compound  case  method  remark  result
one Ru atom on free-standing nanoporous graphene with a H-terminated one-ring pore (6 C atoms removed, 6 rim atoms each bonded to one H)  -  rev-vdW-DF2 on r²SCAN+rVV10 geometries  not checked against measurements; a lower path may be missing; an electronic state is unsure; a trap on the path costs more to leave  penetration barrier through the sheet from the landing site 0.90 eV
corundum (Al2O3)  Sb on the Al site, most stable geometry for each charge state  DD-r²SCAN  not checked against measurements  relaxation volume for q = +2, EF at the VBM 9.0 Å^3; charge-state +2 relaxation volume, Fermi level pinned to the conduction band edge 25.1 Å^3; ∂E^f/∂ε_biax, (001) plane, tensile ε > 0, q = +2, EF = VBM -76 meV/%; dE^f/dε under [100] uniaxial tension, charge state +2, EF = EV -27 meV/%